{"compound": "Mg14ZrBi", "space_group": "P-6m2, no. 187", "method": "r2SCAN meta-GGA", "mean Bader charge (Mg) [e]": 0.56, "mean Bader charge (Zr) [e]": -5.13, "mean Bader charge (Bi) [e]": -2.60}
{"compound": "ScPd8Sn2", "space_group": "Immm, no. 71", "method": "r2SCAN meta-GGA", "mean Bader charge (Sc) [e]": 1.67, "mean Bader charge (Pd) [e]": -0.41, "mean Bader charge (Sn) [e]": 0.80}
{"compound": "Y2TeS2", "space_group": "Immm", "method": "r2SCAN+rVV10", "mean Bader charge (Y) [e]": 1.99, "mean Bader charge (Te) [e]": -1.26, "mean Bader charge (S) [e]": -1.36}
{"compound": "ZnAu2SiTe4", "space_group": "I-42m, no. 121", "method": "r2SCAN+rVV10", "mean Bader charge (Zn) [e]": 0.59, "mean Bader charge (Au) [e]": -0.26, "mean Bader charge (Si) [e]": 0.78, "mean Bader charge (Te) [e]": -0.21}
{"compound": "alpha-uranyl hydroxide", "method": "r2SCAN+rVV10", "mean Bader charge (U) [e]": 3.08, "mean Bader charge (O) [e]": -1.08, "mean Bader charge (H) [e]": 0.62}
{"compound": "Rh3B2", "space_group": "R-3c", "method": "r2SCAN meta-GGA", "mean Bader charge (Rh) [e]": -0.11, "mean Bader charge (B) [e]": 0.16}
{"compound": "BaAsO3", "space_group": "P1, no. 1", "method": "r2SCAN meta-GGA", "mean Bader charge (Ba) [e]": 1.66, "mean Bader charge (As) [e]": 2.22, "mean Bader charge (O) [e]": -1.29}
{"compound": "Na3Cd2SbO6", "space_group": "C2/m, no. 12", "method": "r2SCAN meta-GGA", "mean Bader charge (Na) [e]": 0.87, "mean Bader charge (Cd) [e]": 1.24, "mean Bader charge (Sb) [e]": 2.94, "mean Bader charge (O) [e]": -1.34}
{"compound": "BaRhSn", "space_group": "P2_1/c, no. 14", "method": "r2SCAN meta-GGA", "mean Bader charge (Ba) [e]": 1.25, "mean Bader charge (Rh) [e]": -1.03, "mean Bader charge (Sn) [e]": -0.22}
{"compound": "Y8SiTe4S3", "space_group": "R-3m, no. 166", "method": "r2SCAN+rVV10", "mean Bader charge (Y) [e]": 1.68, "mean Bader charge (Si) [e]": -2.34, "mean Bader charge (Te) [e]": -1.43, "mean Bader charge (S) [e]": -1.78}
{"compound": "chalcopyrite CdSnP2", "space_group": "I-42d", "method": "r2SCAN+rVV10", "mean Bader charge (Cd) [e]": 0.64, "mean Bader charge (Sn) [e]": 1.06, "mean Bader charge (P) [e]": -0.85}
{"compound": "Rb2SnAs2", "space_group": "Ibam, no. 72", "method": "r2SCAN+rVV10", "mean Bader charge (Rb) [e]": 0.77, "mean Bader charge (Sn) [e]": 0.70, "mean Bader charge (As) [e]": -1.12}
{"compound": "Mg4Ga2Bi", "space_group": "I-4m2", "method": "r2SCAN meta-GGA", "mean Bader charge (Mg) [e]": 1.48, "mean Bader charge (Ga) [e]": -1.96, "mean Bader charge (Bi) [e]": -1.98}
{"compound": "CsLiNpBr6", "space_group": "P-31c, no. 163", "method": "r2SCAN+U", "mean Bader charge (Cs) [e]": 0.89, "mean Bader charge (Li) [e]": 0.92, "mean Bader charge (Np) [e]": 2.19, "mean Bader charge (Br) [e]": -0.67}
{"compound": "C16H16N2O", "space_group": "P-1, no. 2", "method": "r2SCAN+rVV10", "mean Bader charge (C) [e]": 0.10, "mean Bader charge (H) [e]": 0.06, "mean Bader charge (O) [e]": -0.63, "mean Bader charge (N) [e]": -0.93}
{"compound": "NaBiCl4 (sodium tetrachlorobismuthate)", "space_group": "C2/c, no. 15", "method": "r2SCAN+rVV10", "mean Bader charge (Na) [e]": 0.88, "mean Bader charge (Bi) [e]": 1.74, "mean Bader charge (Cl) [e]": -0.66}
{"compound": "CaCuSF", "space_group": "P4/nmm, no. 129", "method": "r2SCAN meta-GGA", "mean Bader charge (Ca) [e]": 1.61, "mean Bader charge (Cu) [e]": 0.41, "mean Bader charge (S) [e]": -1.18, "mean Bader charge (F) [e]": -0.85}
{"compound": "Er5NiPb3", "space_group": "P6_3/mcm, no. 193", "method": "r2SCAN meta-GGA", "mean Bader charge (Er) [e]": 1.43, "mean Bader charge (Ni) [e]": -1.59, "mean Bader charge (Pb) [e]": -1.85}
{"compound": "C16H24Mn2N2O10", "space_group": "P-1, no. 2", "method": "r2SCAN+rVV10", "mean Bader charge (N) [e]": -1.30, "mean Bader charge (H) [e]": 0.06, "mean Bader charge (Mn) [e]": 1.53, "mean Bader charge (C) [e]": 0.68, "mean Bader charge (O) [e]": -1.29}
{"compound": "Zr2MnGa8", "space_group": "P4/mmm, no. 123", "method": "r2SCAN meta-GGA", "mean Bader charge (Zr) [e]": 1.32, "mean Bader charge (Mn) [e]": 0.10, "mean Bader charge (Ga) [e]": -0.34}
{"compound": "LuPdSn", "space_group": "P-62m, no. 189", "method": "r2SCAN meta-GGA", "mean Bader charge (Lu) [e]": 1.65, "mean Bader charge (Pd) [e]": -1.37, "mean Bader charge (Sn) [e]": -0.28}
{"compound": "Zr2TiAg2", "space_group": "Cmmm", "method": "r2SCAN meta-GGA", "mean Bader charge (Zr) [e]": 0.28, "mean Bader charge (Ti) [e]": 0.43, "mean Bader charge (Ag) [e]": -0.50}
{"compound": "PdPtAgSn", "space_group": "F-43m", "method": "r2SCAN meta-GGA", "mean Bader charge (Pd) [e]": -0.28, "mean Bader charge (Pt) [e]": -0.73, "mean Bader charge (Ag) [e]": 0.15, "mean Bader charge (Sn) [e]": 0.87}
{"compound": "MgMnCu4In2", "space_group": "P4/mmm", "method": "r2SCAN meta-GGA", "mean Bader charge (Mg) [e]": 1.59, "mean Bader charge (Mn) [e]": 0.64, "mean Bader charge (Cu) [e]": -0.54, "mean Bader charge (In) [e]": -0.04}